DFT results

Formula	Space group	Case	Method	Orientationally averaged effective hole mass (harmonic average) [m0]
Ga2SiGeO6	P31m	at 3 GPa	r2SCAN meta-GGA	1.003
C2H7N3O2	P-1, triclinic	-	DFT-LDA	3.694
Ge1 O4 Sn2 Zn1	Pm, monoclinic	-	rVV10	0.621
zirconium oxide (ZrO2)	Pca2_1, orthorhombic	under biaxial strain of -1.5% in the (010) plane	revTPSS	1.840